{"compound": "In-Zn-O in the amorphous phase (In:Zn at. ratio 2:1)", "system": "O atom (bonded to 3 In and 1 Zn; to 3 In without the defect; 1.71 Å from the defect) at interstitial H (charge +1; as a hydroxyl; nearest metals Zn at 2.3 Å, Zn at 2.4 Å, In at 2.7 Å, Zn at 2.9 Å and In at 2.9 Å)", "method": "r2SCAN", "remark": "not checked against measurements; a learned potential made the glass; without the cell's charged background, about 0.2 eV higher per unit of positive charge; with the core hole its sign may differ", "initial-state O 1s binding-energy shift (relative to its element's mean in the defect-free film) [eV]": 0.19, "initial-state O 1s binding-energy shift (relative to the same atom without the defect) [eV]": 0.18}
{"compound": "amorphous-phase In2O3", "system": "O atom (bonded to 3 In; to 4 In without the defect; 3.37 Å from the defect) at an O vacancy (charge 0; the missing O was bonded to 4 In; nearest metals In at 2.0 Å, In at 2.2 Å, In at 2.5 Å, In at 2.5 Å and In at 3.4 Å)", "method": "r2SCAN", "remark": "not checked against measurements; a learned potential made the glass; it may ionize in a larger cell; with the core hole its sign may differ", "initial-state O 1s binding-energy shift (relative to its element's mean in the defect-free film) [eV]": 0.22, "initial-state O 1s binding-energy shift (relative to the same atom without the defect) [eV]": 0.25}
{"compound": "amorphous oxide with a metal composition of In:Ga:Zn = 2:3:1", "system": "O atom (bonded to 2 In and 1 Ga; 3.24 Å from the defect) at an O vacancy holding one H (charge -1; as H on metal; the missing O was bonded to 2 In and 2 Ga; nearest metals In at 1.6 Å, In at 2.1 Å, Ga at 2.2 Å, Ga at 2.3 Å and Zn at 3.4 Å)", "method": "r2SCAN", "remark": "not checked against measurements; a learned potential made the glass; metals trap two of the electrons, and in HSE06 such forms are almost never as stable as charge +1; without the cell's charged background, about 0.2 eV higher per unit of positive charge; with the core hole its sign may differ", "initial-state O 1s binding-energy shift (relative to its element's mean in the defect-free film) [eV]": -0.01, "initial-state O 1s binding-energy shift (relative to the same atom without the defect) [eV]": -0.03}
{"compound": "amorphous In-Ga-Zn oxide (In:Ga:Zn = 4:1:1)", "system": "O atom (bonded to 4 In; 2.74 Å from the defect) at interstitial H (charge -1; as H on metal; nearest metals Zn at 1.7 Å, In at 1.9 Å, In at 3.1 Å, Zn at 3.2 Å and In at 3.2 Å)", "method": "r2SCAN", "remark": "not checked against measurements; a learned potential made the glass; usually not the lowest form at this charge; without the cell's charged background, about 0.2 eV higher per unit of positive charge; with the core hole its sign may differ", "initial-state O 1s binding-energy shift (relative to its element's mean in the defect-free film) [eV]": -0.03, "initial-state O 1s binding-energy shift (relative to the same atom without the defect) [eV]": -0.19}
{"compound": "In-Zn-O in the amorphous phase (In:Zn at. ratio 5:1)", "system": "O atom (bonded to 4 In; 3.11 Å from the defect) at interstitial H (charge +1; as a hydroxyl; nearest metals In at 2.6 Å, In at 2.7 Å, In at 2.8 Å, In at 2.9 Å and In at 3.1 Å)", "method": "r2SCAN", "remark": "not checked against measurements; a learned potential made the glass; without the cell's charged background, about 0.2 eV higher per unit of positive charge; with the core hole its sign may differ", "initial-state O 1s binding-energy shift (relative to its element's mean in the defect-free film) [eV]": 0.12, "initial-state O 1s binding-energy shift (relative to the same atom without the defect) [eV]": 0.04}
{"compound": "Ga-Zn-O in the amorphous phase (Ga:Zn at. ratio 2:1)", "system": "O atom (bonded to 2 Ga and 1 Zn; 2.87 Å from the defect) at interstitial H (charge -1; as H on metal; nearest metals Zn at 1.7 Å, Zn at 1.7 Å, Ga at 2.5 Å, Ga at 3.1 Å and Ga at 3.3 Å)", "method": "r2SCAN", "remark": "not checked against measurements; a learned potential made the glass; usually not the lowest form at this charge; includes a lasting rearrangement of the glass; without the cell's charged background, about 0.2 eV higher per unit of positive charge; with the core hole its sign may differ", "initial-state O 1s binding-energy shift (relative to its element's mean in the defect-free film) [eV]": 0.19, "initial-state O 1s binding-energy shift (relative to the same atom without the defect) [eV]": 0.16}
{"compound": "amorphous In-Ga oxide (In:Ga = 3:1)", "system": "O atom (bonded to 2 In and 1 Ga; 2.82 Å from the defect) at an O vacancy holding one H (charge +1; as H on metal; the missing O was bonded to 4 In; nearest metals In at 2.0 Å, In at 2.2 Å, In at 2.4 Å, In at 2.6 Å and In at 3.3 Å)", "method": "r2SCAN", "remark": "not checked against measurements; a learned potential made the glass; without the cell's charged background, about 0.2 eV higher per unit of positive charge; with the core hole its sign may differ", "initial-state O 1s binding-energy shift (relative to its element's mean in the defect-free film) [eV]": 0.33, "initial-state O 1s binding-energy shift (relative to the same atom without the defect) [eV]": 0.31}
{"compound": "amorphous Ga-Zn oxide (Ga:Zn = 1:1)", "system": "O atom (bonded to 2 Ga and 1 Zn; 2.78 Å from the defect) at an O vacancy holding one H (charge -1; as H on metal; the missing O was bonded to 1 Ga and 3 Zn; nearest metals Ga at 1.8 Å, Zn at 2.6 Å, Zn at 2.6 Å, Zn at 2.7 Å and Ga at 2.8 Å)", "method": "r2SCAN", "remark": "not checked against measurements; a learned potential made the glass; metals trap two of the electrons; includes a lasting rearrangement of the glass; without the cell's charged background, about 0.2 eV higher per unit of positive charge; with the core hole its sign may differ", "initial-state O 1s binding-energy shift (relative to its element's mean in the defect-free film) [eV]": 0.17, "initial-state O 1s binding-energy shift (relative to the same atom without the defect) [eV]": 0.18}
{"compound": "amorphous oxide with a metal composition of In:Ga:Zn = 3:1:1", "system": "O atom (bonded to 1 In and 2 Ga; 3.37 Å from the defect) at an O vacancy holding two H (charge 0; as two H on metals; the missing O was bonded to 1 In and 2 Ga; nearest metals Ga at 2.0 Å, Ga at 2.2 Å, In at 2.7 Å, In at 3.4 Å and In at 3.6 Å)", "method": "r2SCAN", "remark": "not checked against measurements; a learned potential made the glass; with the core hole its sign may differ", "initial-state O 1s binding-energy shift (relative to its element's mean in the defect-free film) [eV]": -0.20, "initial-state O 1s binding-energy shift (relative to the same atom without the defect) [eV]": 0.35}
{"compound": "amorphous InGaZnO4 (cooled at 270 K/ps)", "system": "O atom (of a hydroxyl; neighbours Zn at 2.04 Å (which has 5 O), Zn at 2.06 Å (4 O), In at 2.21 Å (5 O); H at 0.984 Å; 0.98 Å from the defect) at two interstitial H from a split H2 (charge 0; as one H on metal and a hydroxyl; the metals nearest to either H are Zn at 1.7 Å, In at 2.1 Å, Zn at 2.5 Å, Zn at 2.5 Å and In at 2.7 Å)", "method": "r2SCAN", "remark": "not checked against measurements; a learned potential made the glass; with the core hole its sign may differ", "initial-state O 1s binding-energy shift (relative to its element's mean in the defect-free film) [eV]": 0.97, "initial-state O 1s binding-energy shift (relative to the same atom without the defect) [eV]": 1.88}
{"compound": "amorphous oxide with a metal composition of In:Ga:Zn = 1:3:2", "system": "O atom (bonded to 1 In and 2 Ga; 2.85 Å from the defect) at an O vacancy with one H 2.2 Å away (charge -1; as H on metal; the missing O was bonded to 3 Ga; the metals nearest to the vacant site are Ga at 1.6 Å, Ga at 1.6 Å, Ga at 2.5 Å, Ga at 3.2 Å and Ga at 3.3 Å)", "method": "r2SCAN", "remark": "not checked against measurements; a learned potential made the glass; metals trap two of the electrons, and in HSE06 such forms are almost never as stable as charge +1; without the cell's charged background, about 0.2 eV higher per unit of positive charge; with the core hole its sign may differ", "initial-state O 1s binding-energy shift (relative to its element's mean in the defect-free film) [eV]": 0.06, "initial-state O 1s binding-energy shift (relative to the same atom without the defect) [eV]": -0.27}
{"compound": "amorphous In-Ga-Zn oxide (In:Ga:Zn = 1:4:1)", "system": "O atom (bonded to 2 Ga and 2 Zn; 3.01 Å from the defect) at an O vacancy (charge +2; the missing O was bonded to 1 In, 1 Ga and 1 Zn; nearest metals Ga at 2.0 Å, Zn at 2.3 Å, In at 2.8 Å, Ga at 3.1 Å and Zn at 3.1 Å)", "method": "r2SCAN", "remark": "not checked against measurements; a learned potential made the glass; includes a lasting rearrangement of the glass; without the cell's charged background, about 0.2 eV higher per unit of positive charge; with the core hole its sign may differ", "initial-state O 1s binding-energy shift (relative to its element's mean in the defect-free film) [eV]": 0.51, "initial-state O 1s binding-energy shift (relative to the same atom without the defect) [eV]": 0.16}
{"compound": "In-Ga-O in the amorphous phase (In:Ga at. ratio 1:5)", "system": "O atom (bonded to 3 Ga; 2.94 Å from the defect) at an O vacancy holding one H (charge +1; as H on metal; the missing O was bonded to 3 Ga; nearest metals Ga at 1.9 Å, Ga at 2.2 Å, Ga at 2.5 Å, Ga at 3.4 Å and Ga at 3.4 Å)", "method": "r2SCAN", "remark": "not checked against measurements; a learned potential made the glass; includes a lasting rearrangement of the glass; without the cell's charged background, about 0.2 eV higher per unit of positive charge; with the core hole its sign may differ", "initial-state O 1s binding-energy shift (relative to its element's mean in the defect-free film) [eV]": 0.00, "initial-state O 1s binding-energy shift (relative to the same atom without the defect) [eV]": 0.12}
{"compound": "In-Zn-O in the amorphous phase (In:Zn at. ratio 1:3)", "system": "O atom (bonded to 3 In; to 4 In without the defect; 2.90 Å from the defect) at an O vacancy with one H 2.1 Å away (charge -1; as H on metal; the missing O was bonded to 2 In and 2 Zn; the metals nearest to the vacant site are Zn at 1.7 Å, In at 2.0 Å, Zn at 2.3 Å, In at 2.6 Å and Zn at 2.6 Å)", "method": "r2SCAN", "remark": "not checked against measurements; a learned potential made the glass; it may ionize in a larger cell; metals trap two of the electrons, and in HSE06 such forms are almost never as stable as charge +1; without the cell's charged background, about 0.2 eV higher per unit of positive charge; with the core hole its sign may differ", "initial-state O 1s binding-energy shift (relative to its element's mean in the defect-free film) [eV]": -0.01, "initial-state O 1s binding-energy shift (relative to the same atom without the defect) [eV]": -0.03}
{"compound": "Ga-Zn-O in the amorphous phase (Ga:Zn at. ratio 5:1)", "system": "O atom (bonded to 2 Ga and 1 Zn; 2.94 Å from the defect) at an O vacancy (charge 0; the missing O was bonded to 2 Ga and 1 Zn; nearest metals Ga at 1.6 Å, Ga at 1.7 Å, Zn at 2.6 Å, Ga at 3.0 Å and Ga at 3.3 Å)", "method": "r2SCAN", "remark": "not checked against measurements; a learned potential made the glass; with the core hole its sign may differ", "initial-state O 1s binding-energy shift (relative to its element's mean in the defect-free film) [eV]": -0.44, "initial-state O 1s binding-energy shift (relative to the same atom without the defect) [eV]": -0.17}
{"compound": "amorphous oxide with a metal composition of In:Ga:Zn = 5:1:3", "system": "O atom (bonded to 4 In; 3.09 Å from the defect) at an O vacancy holding two H (charge +2; as one H on metal and a hydroxyl; the missing O was bonded to 2 In and 2 Zn; nearest metals In at 1.9 Å, Zn at 2.1 Å, Zn at 2.2 Å, In at 2.6 Å and Zn at 3.7 Å)", "method": "r2SCAN", "remark": "not checked against measurements; a learned potential made the glass; without the cell's charged background, about 0.2 eV higher per unit of positive charge; with the core hole its sign may differ", "initial-state O 1s binding-energy shift (relative to its element's mean in the defect-free film) [eV]": 0.36, "initial-state O 1s binding-energy shift (relative to the same atom without the defect) [eV]": 0.15}
{"compound": "In-Ga-O in the amorphous phase (In:Ga at. ratio 2:1)", "system": "O atom (bonded to 4 In; 3.80 Å from the defect) at an O vacancy (charge +2; the missing O was bonded to 2 In and 1 Ga; nearest metals In at 2.0 Å, In at 2.1 Å, Ga at 2.4 Å, In at 2.9 Å and Ga at 3.4 Å)", "method": "r2SCAN", "remark": "not checked against measurements; a learned potential made the glass; includes a lasting rearrangement of the glass; without the cell's charged background, about 0.2 eV higher per unit of positive charge; with the core hole its sign may differ", "initial-state O 1s binding-energy shift (relative to its element's mean in the defect-free film) [eV]": -0.12, "initial-state O 1s binding-energy shift (relative to the same atom without the defect) [eV]": -0.08}
{"compound": "In-Ga-O in the amorphous phase (In:Ga at. ratio 1:1)", "system": "O atom (bonded to 2 In and 2 Ga; 2.63 Å from the defect) at an O vacancy holding one H (charge +1; as H on metal; the missing O was bonded to 3 Ga; nearest metals Ga at 1.7 Å, Ga at 2.0 Å, Ga at 2.3 Å, Ga at 3.3 Å and In at 3.5 Å)", "method": "r2SCAN", "remark": "not checked against measurements; a learned potential made the glass; without the cell's charged background, about 0.2 eV higher per unit of positive charge; with the core hole its sign may differ", "initial-state O 1s binding-energy shift (relative to its element's mean in the defect-free film) [eV]": 0.27, "initial-state O 1s binding-energy shift (relative to the same atom without the defect) [eV]": 0.08}
{"compound": "amorphous In-Ga-Zn oxide (In:Ga:Zn = 1:3:6)", "system": "O atom (bonded to 1 In, 1 Ga and 1 Zn; 2.85 Å from the defect) at an O vacancy holding one H (charge +1; as H on metal; the missing O was bonded to 1 Ga and 3 Zn; nearest metals Zn at 1.8 Å, Zn at 1.8 Å, Zn at 2.7 Å, Zn at 2.9 Å and Ga at 2.9 Å)", "method": "r2SCAN", "remark": "not checked against measurements; a learned potential made the glass; includes a lasting rearrangement of the glass; without the cell's charged background, about 0.2 eV higher per unit of positive charge; with the core hole its sign may differ", "initial-state O 1s binding-energy shift (relative to its element's mean in the defect-free film) [eV]": 0.02, "initial-state O 1s binding-energy shift (relative to the same atom without the defect) [eV]": -0.01}
{"compound": "amorphous oxide with a metal composition of In:Ga:Zn = 10:1:1", "system": "O atom (bonded to 4 In; 3.23 Å from the defect) at an O vacancy holding two H (charge 0; as two H on metals; the missing O was bonded to 2 Ga and 1 Zn; nearest metals Ga at 1.6 Å, Ga at 2.1 Å, Zn at 2.1 Å, Ga at 3.2 Å and In at 3.5 Å)", "method": "r2SCAN", "remark": "not checked against measurements; a learned potential made the glass; includes a lasting rearrangement of the glass; with the core hole its sign may differ", "initial-state O 1s binding-energy shift (relative to its element's mean in the defect-free film) [eV]": 0.03, "initial-state O 1s binding-energy shift (relative to the same atom without the defect) [eV]": -0.18}
{"compound": "In-Zn-O in the amorphous phase (In:Zn at. ratio 1:2)", "system": "O atom (bonded to 1 In and 3 Zn; 3.80 Å from the defect) at interstitial H (charge +1; as a hydroxyl; nearest metals Zn at 2.4 Å, Zn at 2.5 Å, Zn at 2.6 Å, In at 2.7 Å and Zn at 3.0 Å)", "method": "r2SCAN", "remark": "not checked against measurements; a learned potential made the glass; without the cell's charged background, about 0.2 eV higher per unit of positive charge; with the core hole its sign may differ", "initial-state O 1s binding-energy shift (relative to its element's mean in the defect-free film) [eV]": 0.44, "initial-state O 1s binding-energy shift (relative to the same atom without the defect) [eV]": 0.02}
{"compound": "amorphous oxide with a metal composition of In:Ga:Zn = 5:1:6", "system": "O atom (bonded to 2 In, 1 Ga and 1 Zn; to 3 In and 1 Ga without the defect; 2.76 Å from the defect) at an O vacancy holding one H (charge +1; as H on metal; the missing O was bonded to 2 In and 1 Ga; nearest metals Ga at 1.8 Å, In at 2.5 Å, In at 2.5 Å, Zn at 3.2 Å and In at 3.6 Å)", "method": "r2SCAN", "remark": "not checked against measurements; a learned potential made the glass; without the cell's charged background, about 0.2 eV higher per unit of positive charge; with the core hole its sign may differ", "initial-state O 1s binding-energy shift (relative to its element's mean in the defect-free film) [eV]": -0.27, "initial-state O 1s binding-energy shift (relative to the same atom without the defect) [eV]": 0.04}
{"compound": "amorphous In-Ga-Zn oxide (In:Ga:Zn = 2:1:3)", "system": "O atom (bonded to 2 In and 2 Zn; 3.79 Å from the defect) at an O vacancy holding two H (charge +2; as one H on metal and a hydroxyl; the missing O was bonded to 3 In and 1 Zn; nearest metals In at 2.0 Å, Zn at 2.3 Å, In at 2.4 Å, In at 2.8 Å and Zn at 2.8 Å)", "method": "r2SCAN", "remark": "not checked against measurements; a learned potential made the glass; without the cell's charged background, about 0.2 eV higher per unit of positive charge; with the core hole its sign may differ", "initial-state O 1s binding-energy shift (relative to its element's mean in the defect-free film) [eV]": -0.24, "initial-state O 1s binding-energy shift (relative to the same atom without the defect) [eV]": 0.07}
{"compound": "amorphous-phase Ga2O3", "system": "O atom (bonded to 3 Ga; 2.77 Å from the defect) at an O vacancy holding one H (charge +1; as H on metal; the missing O was bonded to 3 Ga; nearest metals Ga at 2.0 Å, Ga at 2.0 Å, Ga at 2.2 Å, Ga at 3.1 Å and Ga at 3.3 Å)", "method": "r2SCAN", "remark": "not checked against measurements; a learned potential made the glass; without the cell's charged background, about 0.2 eV higher per unit of positive charge; with the core hole its sign may differ", "initial-state O 1s binding-energy shift (relative to its element's mean in the defect-free film) [eV]": 0.44, "initial-state O 1s binding-energy shift (relative to the same atom without the defect) [eV]": 0.04}